Calculated properties

According to LC-ωPBE, double perovskite Ca<sub>3</sub>WO<sub>6</sub> has an optical absorption threshold at 10 per micron of 10.43 eV, a reflectivity R(λ = 589 nm) of 7.059 %, an index of refraction n for 589 nm light of 1.724, an extinction coefficient κ (λ = 589 nm) of 0.000, an index of refraction n for 193 nm light of 1.840 and an extinction coefficient κ (λ = 193 nm) of 0.000.